At the VASP (PBEsol, Makov-Payne) level, vacancy on a fourfold site next to Nb and Al in HfO2 at a relative chemical potential Δμ(O) of −4 eV shows a thermodynamic trap depth for the first electron of 1.58 eV, a first-electron lattice relaxation energy E_rel of 0.951 eV and a defect correlation energy U of 0.391 eV.